Simulation summary

Crystal; Symmetry; Functional; 1D u_rms(Li) at 298 K [Å]; 1D u_rms(Fe) at 298 K [Å]; 1D u_rms(P) at 298 K [Å]; 1D u_rms(O) at 298 K [Å]
lithium iron(III) diphosphate; P21; r2SCAN+U; 0.121; 0.072; 0.070; 0.094